When the O_N-Sc_Al associate in wurtzite AlN (space group P6₃mc) (ground-state configuration in each charge state) is calculated with HSE06 (remark: not checked against measurements), the ε(0/-1) − E_VBM at ΔV/V = -1.5% (hydrostatic) is 5.233 eV, the ε(0/-1) − E_VBM at ΔV/V = +1.5% (hydrostatic) is 5.042 eV, the thermodynamic transition level ε(0/-1) relative to the valence band maximum under -2% biaxial strain in the (001) plane is 5.370 eV, the thermodynamic transition level ε(0/-1) relative to the valence band maximum under +2% biaxial strain in the (001) plane is 4.914 eV, the (0/-1) charge transition level above the VBM at -1% strain under uniaxial stress along [100], most favorable defect orientation is 5.185 eV and the (0/-1) charge transition level above the VBM at +1% strain under uniaxial stress along [100], most favorable defect orientation is 5.093 eV. When C₂H₂* dissociation to 2 CH* on the Al termination of NiAl(100) is calculated with harmonic transition-state theory on RPBE//rev-vdW-DF2, the log10 of the forward rate constant in s⁻¹ at 200 °C is -6.6, the log10 of the forward rate constant in s⁻¹ at 300 °C is -3.1, the log10 of the forward rate constant in s⁻¹ at 400 °C is -0.6, the log10 of the site-normalized backward rate constant in s⁻¹ at unit coverages, 300 °C is -5.9 and the log10 γ at 300 °C, γ = reaction probability per gas-surface collision is 0.0. When a trivalent silicon center (three Si-Si back bonds) plus added fluorine near the (001) Si/HfSiO₄ boundary (in the silicon, 0.7 Å away from interface 1 with HfSiO₄, top (001) face) is calculated with r2SCAN (remark: one site in one model; the site was built around H, so may be tight; a lower structure may be missing; not checked against measurements), the detachment energy of fluorine as a free atom, with the charge state staying at 0 is 5.60 eV, the energy gained on binding a free fluorine atom when the Fermi level lies at the valence band maximum of silicon is 5.60 eV, the F binding energy with respect to the isolated atom, Fermi energy at the centre of the Si band gap (positive if binding is favourable) is 5.60 eV and the binding energy referenced to a single F atom in vacuum (n-type limit with EF at the Si CBM, positive for exothermic binding) is 5.52 eV. When the Se_O defect in m-HfO₂ (charge +1, spin 1/2, on the O site with 3 Hf at a mean 2.08 Å, about C1 symmetry, nucleus: O with 3 Hf at 2.08 to 2.19 Å, 2.55 Å from the atom with the most spin) is calculated with PBEsol on HSE06 geometries (remark: this charge is never the stable one), the a_iso(¹⁷O) is -10.1 MHz, the ¹⁷O anisotropic HFCC A_aniso (A∥ = A_iso + 2A_aniso) is -8.89 MHz, the ¹⁷O CQ is -1.14 MHz and the ∫(ρ↑ − ρ↓) dV over the atom's Voronoi cell is 0.058 electrons. We ran r2SCAN on a Zn atom (bonded to 4 O; to 5 O without the defect; 2.22 Å from the defect) at an O vacancy holding one H (charge +1; as H on metal; the missing O was bonded to 4 Zn; nearest metals Zn at 1.7 Å, Zn at 2.0 Å, Zn at 2.2 Å, Zn at 2.7 Å and Zn at 3.2 Å) in amorphous Ga-Zn-O with Ga:Zn = 1:2 (remark: not checked against measurements; a learned potential made the glass; without the cell's charged background, about 0.2 eV higher per unit of positive charge; with the core hole its sign may differ) and found that its initial-state Zn 1s core-level binding energy shift relative to the Zn average in the defect-free film is 0.36 eV and its initial-state Zn 1s core-level shift (CLS) from the same atom's binding energy in the pristine structure is 0.60 eV. We ran G0W0@ωB97X-D3(BJ)//ωB97X-D3(BJ) on gaseous MoCpMe(CO) (name: carbonyl(cyclopentadienyl)(methyl)molybdenum) (remark: not checked against measurements; a ground state's spin is unsure) and found that its binding energy of occupied level 13, counted from the highest, with levels of like energy grouped is 14.3 eV, its binding energy of occupied level 14, counted from the highest, with levels of like energy grouped is 14.6 eV, its binding energy of occupied level 15, counted from the highest, with levels of like energy grouped is 14.7 eV, its binding energy of occupied level 16, counted from the highest, with levels of like energy grouped is 14.9 eV, its binding energy of occupied level 17, counted from the highest, with levels of like energy grouped is 18.0 eV and its binding energy of occupied level 18, counted from the highest, with levels of like energy grouped is 18.0 eV. When the reaction Cu(hfac)(cod)* → Cu(cyclo[CH2CH2CHCHCH2CHCHCH])(hfac)* + H* on Al/Cu-terminated θ-CuAl2(101) (cod: 1,5-cyclooctadiene, hfac: hexafluoroacetylacetonate) is calculated with harmonic transition-state theory on optB88-vdW//rev-vdW-DF2 (remark: the same calculation in rev-vdW-DF2 missed its lab check on barriers; a bond is so stretched that an adsorbate may be little more than its pieces; it probably has a faster way to split; further bonds break past the saddle), the log10 of the site-normalized backward rate constant in s⁻¹ at unit coverages, 300 °C is 3.4. When Mg on Ga's site in alpha-Ga2O3 (space group R-3c) (charge +1) is calculated with r2SCAN, the interatomic distance r(Mg–O) to the 4th closest O atom is 1.99 Å, the k_stretch(Mg–O) for the 4th nearest O is 5.2 eV/Å², the interatomic distance r(Mg–O) to the 5th closest O atom is 2.11 Å, the k_stretch(Mg–O) for the 5th nearest O is 2.2 eV/Å², the interatomic distance r(Mg–O) to the 6th closest O atom is 2.20 Å and the k_stretch(Mg–O) for the 6th nearest O is 0.1 eV/Å².